{"compound": "HfSi2O6", "space_group": "C222", "system": "-0.8% biaxial strain in the (100) plane", "method": "PET-OMat-S (machine-learned potential)", "ΔE vs. the undeformed cell [meV/atom]": 0.989, "mean in-plane stress (negative in compression) [GPa]": -1.154}
{"compound": "TiO2 (titanium dioxide)", "space_group": "Pnma, no. 62", "system": "under +1.5% shear between [100] and [010]", "method": "DFT (PBEsol)", "static dielectric constant κ": 13, "measured": "unstrained TiO2 (phase not stated): static permittivity = 100 (typical value)"}